First-principles data

compound  system  method  remark  result
amorphous SiO2 with 4.1×10¹⁴ OH/cm²  reaction O-[C10H23Si]* + MoCl5 → O-MoCl4* + [C10H23Si]Cl at a full inhibitor layer of (dimethylamino)dimethyl(octyl)silane (bound by SiMe2(nOct)(NMe2) + H* → SiC10H23* + C2H7N; 2.8 per nm²), cell footprint 1.45 nm², gas pressure set to 10 Pa  transition-state theory on rev-vdW-DF2//r2SCAN+rVV10  not checked against measurements; one patch of a glass that a learned potential made; the slab has a lower form; with estimated vibrations  Arrhenius activation energy Ea with the adsorbed state as initial state, T = 400 °C 2.54 eV; log10 of the rate constant from the adsorbed state in s⁻¹ at 400 °C -6.8; log10 of the reverse rate constant in s⁻¹ at 400 °C 5.6; lg of the reactive collision probability at the surface at 400 °C -18.5
bare amorphous HfO2  tricarbonyl(trimethylenemethane)ruthenium adsorbed on a full inhibitor layer of (dimethylamino)trimethylsilane (bound by SiMe3(NMe2) → SiC3H9* + C2H6N*; 0.8 per nm²), 1.19 nm² cell  transition-state theory on optB88-vdW//r2SCAN+rVV10  not checked against measurements; one patch of a glass that a learned potential made; with estimated vibrations  Arrhenius desorption activation energy of the intact molecule at 250 °C 1.14 eV; log10 k_des (k_des in s⁻¹) for desorption of the intact molecule at 150 °C 4.2; log10 k_des (k_des in s⁻¹) for desorption of the intact molecule at 250 °C 6.8; log10 k_des (k_des in s⁻¹) for desorption of the intact molecule at 350 °C 8.6
wurtzite CoO(0001) with 5.7 bridging OH per nm² (a model of cobalt's native oxide), carrying the product of Ru(tmm)(CO)3 → C7H5O3Ru* + H* (by C-H scission, and then H2O leaves to the gas, taking the surface's OH with it)  reaction Ru(CO)3(C4H5)* + H2 → Ru(CO)2(C4H5)(H2)* + CO, 1.40 nm² of surface per supercell  rev-vdW-DF2//r2SCAN+rVV10  not checked against measurements; a lower path may exist; the precursor's own reaction is doubtful; this method nearly closes the oxide's gap  activation barrier relative to the adsorbed state 1.29 eV; transition-state energy relative to the separated reactants 1.32 eV
bare Ru(0001)  HfCl4 adsorbed on a full inhibitor layer of 1-octanethiol (bound by OctSH → C8H17S* + ½ H2; 5.7 per nm²), less one molecule per cell,, 1.57 nm² cell, gas at 10 Pa  transition-state theory on optB88-vdW//r2SCAN+rVV10  not checked against measurements; it binds more strongly between the inhibitors; rates may be too high at low temperature; the reference layer relaxed to a lower form; with estimated vibrations  log10 of the equilibrium site occupancy (fraction of sites) by the intact molecule at 250 °C, neglecting reactions -8.9
bare C54-TiSi2(001) slab  reaction C4H10O3P* + H2 → BuPO3H2 + H* at a full inhibitor layer of butylphosphonic acid (bound by BuPO3H2 → PC4H10O3* + H*; 3.8 per nm²), 1.57 nm² of surface per supercell  rev-vdW-DF2//r2SCAN+rVV10  r2SCAN+rVV10 missed its lab check on layers' densities and losses; the slab has a lower form  ΔE, separated reactants → adsorbed products 0.62 eV; reaction energy including product desorption, relative to the separated reactants 3.48 eV; reaction energy from the separated reactants to the separated products, with the surface annealed 2.88 eV; desorption energy of the gaseous by-product 2.86 eV
bare Cu(111)  bis(cyclopentadienyl)dimethylhafnium adsorbed on a full inhibitor layer of aniline (bound by aniline → C6H6N* + ½ H2; 5.4 per nm²), less one molecule per cell,, 1.48 nm² cell  rev-vdW-DF2//r2SCAN+rVV10  not checked against measurements  non-dissociative adsorption energy (negative if bound) -0.51 eV
amorphous Al2O3 with 7.2×10¹⁴ OH/cm²  bis(2,4-dimethylpentadienyl)ruthenium adsorbed, 2.22 nm² of surface per supercell  rev-vdW-DF2//r2SCAN+rVV10  not checked against measurements; one patch of a glass that a learned potential made; the slab has a lower form  non-dissociative adsorption energy (negative if bound) -1.01 eV
Si0.5Ge0.5(100), with OH on each dimer's Si and H on its Ge, on alternate sides of the row  HfCl4 adsorbed on a full inhibitor layer of (dimethylamino)trimethylsilane (bound by SiMe3(NMe2) + H* → SiC3H9* + C2H7N; 3.3 per nm²), less one molecule per cell,, 1.22 nm² cell  optB88-vdW//r2SCAN+rVV10  not checked against measurements; one random arrangement of the alloy  non-dissociative adsorption energy (negative if bound) -1.14 eV
bare TiN(100)  reaction Mo(CO)6 → Mo(CO)5* + CO* at a full inhibitor layer of hexanethiol (bound by HexSH → C6H13S* + ½ H2; 5.6 per nm²), less one molecule per cell,, 1.78 nm² cell  rev-vdW-DF2//r2SCAN+rVV10  not checked against measurements; from a constrained structure, not a true saddle  transition-state energy relative to the separated reactants 6.38 eV; activation barrier relative to the adsorbed state 6.81 eV; increase in TS energy caused by the inhibitor, relative to the uninhibited surface, each at its best site 6.95 eV
bare NiAl(110)  reaction Hf(NEtMe)4 → Hf(NEtMe)3* + NEtMe* (Hf(NEtMe)4 = tetrakis(ethylmethylamido)hafnium), 0.92 nm² cell  optB88-vdW//r2SCAN+rVV10  r2SCAN+rVV10 missed its lab check on barriers; crowded by its periodic images  activation barrier relative to the adsorbed state 0.62 eV; transition-state energy relative to the separated reactants -1.65 eV
clean (110) surface of tungsten  tetrakis(dimethylamido)hafnium adsorbed on a full inhibitor layer of acetone (bound by acetone → C3H5O* + ½ H2; 4.7 per nm²), 1.48 nm² of surface per supercell  r2SCAN+rVV10  not checked against measurements  non-dissociative adsorption energy (negative if bound) -0.80 eV
NiSi(010) without adsorbates, in the Pnma convention that takes b as the shortest axis  tetrakis(dimethylamido)hafnium adsorbed, 1.13 nm² of surface per supercell  r2SCAN+rVV10  not checked against measurements; crowded by its periodic images; the slab has a lower form  non-dissociative adsorption energy (negative if bound) -3.66 eV
clean (110) surface of molybdenum  reaction C3H10NSi* → CH3* + C2H7NSi* at a full inhibitor layer of hexamethyldisilazane (bound by SiMe3(NHSiMe3) → SiC3H10N* + SiC3H9*; 1.3 per nm²), 1.54 nm² of surface per supercell  rev-vdW-DF2//r2SCAN+rVV10  r2SCAN+rVV10 missed its lab check on layers' densities and losses; the products may lie far above their lowest places  ΔEr (products adsorbed on the surface) -0.47 eV
amorphous Ta2O5 at an OH density of 4.7 per nm² on which Ru(cymene)(chd) has bound as O-Ru(cymene)(chd·H)* by taking H from a surface O-H*  reaction Ru(cymene)(chd·H)* + H2 → RuH(cymene)(chd·H)* + H* (with that H on an atom that held the fragment), cell footprint 1.27 nm², gas pressure set to 10 Pa  transition-state theory on r2SCAN+rVV10  not checked against measurements; a by-product's leaving isn't counted; a lower path may exist; a product has no bond to the surface, and might desorb; one patch of a glass that a learned potential made; other bonds change too; the product can fall back, so it assumes a further step that takes 1 s; the slab has a lower form; with estimated vibrations  log10 of the net rate per site in s⁻¹ at 150 °C, ignoring competing reactions -8.7; log10 of the net rate per site in s⁻¹ at 250 °C, ignoring competing reactions -7.3; log10 of the net rate per site in s⁻¹ at 350 °C, ignoring competing reactions -7.9; log10 of the net rate per site in s⁻¹ at 450 °C, ignoring competing reactions -8.3
hydroxylated wz-ZnO(0001) slab with a bridging OH surface density of 5.6 nm⁻²  reaction Ru(dmbd)(CO)3 → Ru(dmbd)(CO)2* + CO (Ru(dmbd)(CO)3 = tricarbonyl(2,3-dimethylbutadiene)ruthenium), cell footprint 1.08 nm², gas pressure set to 10 Pa  transition-state theory on r2SCAN+rVV10  this method missed its lab check on sticking probabilities; a lower, reacted state exists; the polar slab has an unscreened field  Arrhenius activation energy Ea with the adsorbed state as initial state, T = 250 °C 1.31 eV; log10 of the frequency factor for reaction of the adsorbed molecule in s⁻¹ at 250 °C 12.2; log10 of the rate constant from the adsorbed state in s⁻¹ at 250 °C -0.4; log10 of the reverse rate constant in s⁻¹ at 250 °C 8.3; lg of the reactive collision probability at the surface at 250 °C -11.2
4H-SiC(0001) with each outermost Si atom capped by a single OH  reaction O-H* + Hf(MeCp)2Me(OMe) → O-Hf(MeCp)2Me* + MeOH (Hf(MeCp)2Me(OMe) = methoxo(methyl)bis(methylcyclopentadienyl)hafnium), cell footprint 0.98 nm², gas pressure set to 10 Pa  transition-state theory on rev-vdW-DF2//r2SCAN+rVV10  this method missed its lab check on sticking probabilities; on the hexagonally stacked one of this polytype's two terraces; with estimated vibrations  log10 of the rate constant from the adsorbed state in s⁻¹ at 250 °C -5.8
clean (111) surface of rhodium  reaction [C4H9S]* + Ru(EtCp)2 → EtCp* + [C4H9S]Ru(EtCp) (Ru(EtCp)2 = bis(ethylcyclopentadienyl)ruthenium) at a full inhibitor layer of butanethiol (bound by BuSH → C4H9S* + ½ H2; 7.0 per nm²), less one molecule per cell,, 0.99 nm² of surface per supercell  r2SCAN+rVV10  not checked against measurements; an inhibitor lifts off the surface, over an unknown barrier; from a constrained structure, not a true saddle; r2SCAN+rVV10's magnetism here may be an artefact; the reference layer relaxed to a lower form  transition-state energy relative to the separated reactants 6.37 eV; activation barrier relative to the adsorbed state 7.09 eV
bare Cu(111) versus amorphous InGaZnO4 with 6.9 OH per nm²  initial uptake of tetrakis(ethylmethylamido)hafnium with no inhibitor, precursor at 10 Pa  transition-state theory on optB88-vdW//r2SCAN+rVV10 (no better than guessing on published processes)  r2SCAN+rVV10 missed its lab check on sticking probabilities; first steps on ideal surfaces, not a film's selectivity; one patch of a glass that a learned potential made; the slab has a lower form; this approach missed its lab check on selectivity; uptake on Cu(111) may be too high; uptake on InGaZnO4 may be too high  log10 of the uptake rate ratio of Cu(111) to InGaZnO4 at 150 °C 0.0; log10 of the uptake rate ratio of Cu(111) to InGaZnO4 at 250 °C 0.0; log10 of the uptake rate ratio of Cu(111) to InGaZnO4 at 350 °C -0.3
bare c-TaN(100) (distorted)  reaction Hf(NMe2)4 → C8H23HfN4* + H* (by C-H scission, on the surface's metal atoms; Hf(NMe2)4 = tetrakis(dimethylamido)hafnium) at a full inhibitor layer of aniline (bound by aniline → C6H6N* + ½ H2; 3.9 per nm²), 1.54 nm² of surface per supercell  optB88-vdW//r2SCAN+rVV10  not checked against measurements; from a constrained structure, not a true saddle; its electronic state is in doubt; the ideal slab's distortion is peculiar to this cell  transition-state energy relative to the separated reactants 1.69 eV; activation barrier relative to the adsorbed state 2.66 eV; increase in TS energy caused by the inhibitor, relative to the uninhibited surface, each at its best site 4.65 eV
β-Si3N4(0001) with 6.0 OH and 6.0 NH per nm², carrying the product of O-H* + RuCp2 → O-Ru(C5H5)* + CpH  H2 adsorbed, cell footprint 1.50 nm², gas pressure set to 10 Pa  transition-state theory on HSE06-D3(BJ)//r2SCAN+rVV10  not checked against measurements; the slab has a lower form  log10 of the equilibrium site occupancy (fraction of sites) by the intact molecule at 250 °C, neglecting reactions -4.9
hydroxylated monoclinic ZrO2(-111), with 4.5 bridging OH per nm², carrying the product of Ru(chd)(CO)3 → Ru(chd)(CO)2* + CO  H2 adsorbed, cell footprint 1.33 nm², gas pressure set to 10 Pa  transition-state theory on ωB97M-V//r2SCAN+rVV10  not checked against measurements  log10 of the equilibrium site occupancy (fraction of sites) by the intact molecule at 250 °C, neglecting reactions -7.6
a-MoO3 with 4.1 OH/nm² (Mo native oxide model)  reaction [C6H6N]* + Ru(EtCp)2 → EtCp* + [C6H6N]Ru(EtCp) (Ru(EtCp)2 = bis(ethylcyclopentadienyl)ruthenium) at a full inhibitor layer of aniline (bound by aniline + OH* → C6H6N* + H2O; 2.7 per nm²), 1.46 nm² of surface per supercell  rev-vdW-DF2//r2SCAN+rVV10  not checked against measurements; a structure isn't fully relaxed; from a constrained structure, not a true saddle; one patch of a glass that a learned potential made  transition-state energy relative to the separated reactants 1.48 eV; activation barrier relative to the adsorbed state 2.30 eV
Si(100)-(2×1), with one H on each dimer atom, carrying the product of Ru(dmbd)(CO)3 → Ru(dmbd)(CO)2* + CO  reaction Ru(dmbd)(CO)2* + H2 → Ru(dmbd)(CO)(H2)* + CO, 1.18 nm² of surface per supercell  ωB97M-V//r2SCAN+rVV10  not checked against measurements; other bonds change too  activation barrier relative to the adsorbed state 1.63 eV; transition-state energy relative to the separated reactants 1.52 eV; ΔE, separated reactants → adsorbed products 1.42 eV; reaction energy including product desorption, relative to the separated reactants 1.77 eV; desorption energy of the gaseous by-product 0.35 eV
bare WC(0001), ending in W  reaction C4H12NSi* → CH3* + C3H9NSi* at a full inhibitor layer of (dimethylamino)trimethylsilane (bound by SiMe3(NMe2) → SiC4H12N* + CH3*; 1.1 per nm²), 0.88 nm² cell  rev-vdW-DF2//r2SCAN+rVV10  r2SCAN+rVV10 missed its lab check on layers' densities and losses; the products may lie far above their lowest places  ΔEr (products adsorbed on the surface) -0.11 eV